First-principles data

fluorite-type CoSi2 (space group Fm-3m) (at 10 GPa) was studied in PET-OMat-S (machine-learned potential) (remark: without LO-TO splitting), where its highest Γ-point phonon frequency equals 364 cm^-1.